We ran r2SCAN + harmonic transition-state theory on an O dangling bond (backed by one Si) near the interface of SiO2 on Si0.75Ge0.25(001) strained to Si (5.3 Å into the amorphous SiO2 from interface 1, total charge 0, reaction: O-H + H′2 → O-H′ + HH′) (remark: one path at one site in one model; the products have a lower arrangement; only H's modes are counted; no tunnelling; the same calculation in HSE06 missed its lab check) and found that its H/D KIE for the reverse step at 125 °C is 2.9 and its H/D KIE for the reverse step at 400 °C is 2.5.

When a vacancy of Ga next to a vacancy of N in wurtzite GaN (space group P63mc) (charge +2, spin 1, about Cs symmetry, nucleus: Ga with 4 N at 1.93 to 1.94 Å, 1.93 Å from the atom with the most spin, mean of 2 alike) is calculated with HSE06, the spin-up minus spin-down electron count in the atom's Voronoi cell is 0.000 electrons, the s-orbital spin population in the atom's PAW sphere is -0.005 electrons, the Np↑ − Np↓ in the atom's PAW sphere is -0.008 electrons and the d-orbital spin population in the atom's PAW sphere is 0.010 electrons.

We ran scalar-relativistic PBE0 on a neutral Kr atom interacting with a neutral Hg atom in vacuum (lowest state found, referenced to the free atoms) (remark: not checked against measurements) and found that its interatomic potential energy U(r) at r = 1.4 Å is 48.47 eV, its interatomic potential energy U(r) at r = 1.5 Å is 33.36 eV, its interatomic potential energy U(r) at r = 1.6 Å is 23.21 eV, its interatomic potential energy U(r) at r = 1.8 Å is 11.61 eV, its interatomic potential energy U(r) at r = 2 Å is 6.052 eV and its interatomic potential energy U(r) at r = 2.2 Å is 3.256 eV.

We ran B2GP-PLYP-D3(BJ)//ωB97X-D3(BJ) on the gas-phase dissociative ionization e⁻ + ZnH(hmds) → Zn(hmds) + H⁺ + 2 e⁻ (hmds: bis(trimethylsilyl)amido) (remark: not checked against measurements) and found that its thermochemical onset at 0 K is 16.98 eV.

When a free-standing (111) film of 5 cation layers cut from polar orthorhombic (Pca21) ZrO2 (polar axis c, with 1 × (O replaced by 2 Cl) on each face per 46 Å² cell) is calculated with r2SCAN+rVV10 (remark: not checked against measurements; it may have no barrier to the lower form; only metastable), the mean QTAIM charge of the cations in cation plane 1 from the surface at the positive end of the polarization is 2.63 e, the mean QTAIM charge of the cations in cation plane 2 from the surface at the positive end of the polarization is 2.68 e, the mean QTAIM charge of the cations in cation plane 3 from the surface at the positive end of the polarization is 2.68 e, the mean QTAIM charge of the cations in cation plane 4 from the surface at the positive end of the polarization is 2.68 e and the mean QTAIM charge of the cations in cation plane 5 from the surface at the positive end of the polarization is 2.64 e.

When cadmium replacing tantalum in B-Ta2O5 (space group C2/c) (best-case growth conditions for incorporation, μ_Cd = -2.02 eV and μ_Ta = -8.07 eV with the elemental standard states as zero) is calculated with r2SCAN with HSE06 band edges + a polaron self-interaction correction (remark: not checked against measurements), the formation energy at the VBM for charge state -2 is 8.40 eV.

When the band of the bend of OH bonded to Hf (mixed with the torsion of OH bonded to Hf; 2 modes per cell) at the reacting site before the step Mo(CO)6 → Mo(CO)5* + CO on hydroxylated m-HfO2(-111) surface (OH coverage: 2.3 nm⁻² terminal, 2.3 nm⁻² bridging) (computational cell 1.3 nm² in area) is calculated with r2SCAN+rVV10 (remark: not checked against measurements; less sure, as it couples to atoms that were held), the IR intensity per cell with the field normal to the surface is 65 km/mol.

When the reaction CF3COOH → C2HO2F3(CH3)* (in which the surface's Si-C bond parts, with what it took from the surface in brackets) on methylated a-SiO2 slab modeling SiOCH, bearing 2.8 Si-CH3 groups and 1.4 OH groups per nm² (1.45 nm² of surface per supercell) is calculated with rev-vdW-DF2//r2SCAN+rVV10 (remark: r2SCAN+rVV10 missed its lab check on barriers; one patch of a glass that a learned potential made; the slab may have a lower form), the activation energy Ea referenced to the adsorbed state is 2.70 eV and the transition-state energy referenced to the reactants at infinite separation is 1.94 eV.

We ran r2SCAN+rVV10 on SiH2(NMe2)2 adsorbed on bare C54-TiSi2(001) (molecularly adsorbed at 0.64 per nm²) (remark: the thin slab distorts; the surface is metastable, as it has a lower form) and found that its distortion energy of the surface on adsorption is 0.45 eV, its adsorbate deformation energy is 4.59 eV, its interaction energy of adsorbate and substrate frozen in their adsorbed geometries is -7.07 eV and its nonlocal dispersion component of E_ads is -0.67 eV.

When bis(acetylacetonato)dicarbonylruthenium adsorbed on amorphous MoO3 with 4.1 OH per nm² (a model of molybdenum's native oxide) (1.46 nm² cell) is calculated with transition-state theory on rev-vdW-DF2//r2SCAN+rVV10 (remark: not checked against measurements; one patch of a glass that a learned potential made), the Arrhenius desorption activation energy of the intact molecule at 250 °C is 0.97 eV, the log10 k_des (k_des in s⁻¹) for desorption of the intact molecule at 150 °C is 8.2, the log10 k_des (k_des in s⁻¹) for desorption of the intact molecule at 250 °C is 10.5, the log10 k_des (k_des in s⁻¹) for desorption of the intact molecule at 350 °C is 12.0 and the log10 k_des (k_des in s⁻¹) for desorption of the intact molecule at 450 °C is 13.0.

When O⁻ production by DEA to gas-phase ReO(OH) with Re(OH) as the neutral fragment is calculated with r2SCAN-D4//ωB97X-D3(BJ) (remark: not checked against measurements), the thermochemical onset at 0 K is 5.65 eV.

We ran scalar-relativistic PBE0 on an isolated pair of neutral Co and Se atoms (lowest electronic state found, head-on collision, by centre-of-mass energy) (remark: not checked against measurements) and found that its r_min at 1000 eV is 0.563 Å and its r_min at 3000 eV is 0.3925 Å.

When the initial uptake of HfCl4 after the inhibitor 3-hexyne (100 Pa; a layer with a one-molecule gap in each cell wherever it stays) on bare (001)-oriented C54 TiSi2 compared to amorphous SiO2 having 4.1 OH sites per square nanometer (p_precursor = 10 Pa) is calculated with transition-state theory on optB88-vdW//r2SCAN+rVV10 (no better than guessing on published processes) (remark: r2SCAN+rVV10 missed its lab check on sticking probabilities; first steps on ideal surfaces, not a film's selectivity; one patch of a glass that a learned potential made; the slab has a lower form; this approach missed its lab check on selectivity; uptake on TiSi2(001) may be too high), the lg of the uptake rate on TiSi2(001) relative to that on SiO2, at 150 °C is 0.0, the lg of the uptake rate on TiSi2(001) relative to that on SiO2, at 250 °C is 0.0 and the lg of the uptake rate on TiSi2(001) relative to that on SiO2, at 350 °C is 0.1.

We ran harmonic transition-state theory on rev-vdW-DF2 on the reaction CCHCHCHCHC* → CCHCHCCHC* + H* on Ru(10-11) (remark: this method missed its lab check on barriers) and found that its log10 of the forward rate constant in s⁻¹ at 200 °C is 11.5, its log10 of the forward rate constant in s⁻¹ at 300 °C is 11.8, its log10 of the forward rate constant in s⁻¹ at 400 °C is 12.0 and its log10 of the backward rate constant in site⁻¹ s⁻¹ at 300 °C and unit coverages is 6.8.

When anti-post-perovskite V3PN ((001) single crystal, in-plane transport perpendicular to [100], fully diffuse surface scattering (p = 0)) is calculated with r2SCAN + a Boltzmann size-effect model (remark: not checked against measurements; its bulk resistivity comes from a calculation that missed its lab check; the mean free path is too short for Boltzmann transport to be reliable), the 295 K resistivity of a 5 nm-thick film is 111 μΩ cm, the 295 K resistivity of a 10 nm-thick film is 102 μΩ cm and the 295 K resistivity of a 20 nm-thick film is 97.9 μΩ cm.

When substitutional copper in fcc Ni is calculated with RPBE, the local moment of the impurity atom is 0.0 μ_B and the total magnetization change on defect formation is -1.0 μ_B.